First-principles data

WPtCd (P4/nmm), ε_biax = +3% in the (001) plane, all other strains zero by HSE -> calculated band gap 0.00 eV
Li2Cd2PSb (R3m) by PBEsol+D3 (remark: doubtful: it includes the strain energy of another functional's geometry) -> energy of formation -0.40 eV per atom
ordered Zn0.5Cd0.5Ga2O4 (C2/m) by r2SCAN+D4 -> mean electron mass 0.24 electron masses
YScAl2N4 (P2/m), ε_biax = +3.6% in the (001) plane, all other strains zero by GW (G0W0 from r2SCAN) (remark: doubtful: the result may have an error that comes from the set-up or the analysis) -> calculated smallest direct gap 1.942 eV